DFT results

Zr(NMe2)4 adsorbed on Si(111), with one H on each top Si atom, coverage 0.87 per nm², intact by RPBE-D3//r2SCAN+rVV10 (remark: not checked against measurements) → adsorption energy, negative when adsorption is favourable -0.62 eV
CO2/fluorinated α-Al2O3(0001) (15.3 bridging F nm⁻²), coverage 0.73 × 10¹⁴ cm⁻², molecular state by HSE06-D3//r2SCAN+rVV10 (remark: not checked against measurements) → adsorption energy, negative when adsorption is favourable -0.18 eV